* fluorite europium(II) fluoride: DFT-HSE06 μ_spin(Eu) 6.82 μ_B
* In2Eu3P4 (No. 58): HSEsol μ_spin(Eu) 6.88 μ_B
* zircon-type europium orthovanadate: vdW-DF3-opt2 μ_spin(Eu) 6.00 μ_B
* EuB6 (Pm-3m): DFT (LDA) μ_spin(Eu) 6.61 μ_B
* europium oxysulfate (No. 15): vdW-DF3-opt2 μ_spin(Eu) 6.03 μ_B, μ_spin(O) 0.25 μ_B
* perovskite ETO (No. 221): DFT-r2SCAN μ_spin(Eu) 6.66 μ_B
* rock-salt europium telluride: vdW-DF-cx μ_spin(Eu) 6.81 μ_B [measured: ordered moment = 6.94 μB (NaCl type, for Eu, extrapolated to 0 K)]
* europium diselenide (No. 140): PBE+D3 μ_spin(Eu) 6.68 μ_B
* Ga2EuSe4 (No. 70): r²SCAN+rVV10 μ_spin(Eu) 6.90 μ_B
* europium(III) tungstate (No. 15): revPBE μ_spin(Eu) 6.07 μ_B
* LiEuPSe4 (Ama2): PBE+D3 μ_spin(Eu) 6.74 μ_B
* Mg2EuSb2 (No. 164): PBE+D3 μ_spin(Eu) 6.84 μ_B
* europium monoxide (No. 225): DFT-r2SCAN μ_spin(Eu) 6.58 μ_B [measured: ordered moment = 6.9 μB (rock salt, for Eu)]
* EuK2SiSe5 (No. 14): r²SCAN0 μ_spin(Eu) 6.95 μ_B
* rock-salt europium selenide: DFT-PBEsol μ_spin(Eu) 6.73 μ_B [measured: ordered moment = 6.96 μB (NaCl type, for Eu, extrapolated to 0 K)]
* europium(II,III) sulfide (No. 220): BLYP μ_spin(Eu) 6.46 μ_B
* EuKSiS4 (No. 4): LAK μ_spin(Eu) 6.39 μ_B
* In2EuAs2 (No. 194): DFT (LDA) μ_spin(Eu) 6.75 μ_B
* perovskite europium manganite: HSE06+D3 μ_spin(Eu) 5.87 μ_B, μ_spin(Mn) 3.28 μ_B
* Os4EuSb12 (No. 204): PBE+D3 μ_spin(Eu) 6.79 μ_B, μ_spin(Os) 0.07 μ_B
* Eu3Sb4S9 (No. 62): HSE06+D3 μ_spin(Eu) 6.89 μ_B
* CdEuGeS4 (No. 40): rev-vdW-DF2 μ_spin(Eu) 6.74 μ_B
* Eu3Fe5O12 garnet: r²SCAN0 μ_spin(Eu) 5.94 μ_B, μ_spin(Fe) 4.11 μ_B
* EuKPSe4 (No. 11): vdW-DF-cx μ_spin(Eu) 6.73 μ_B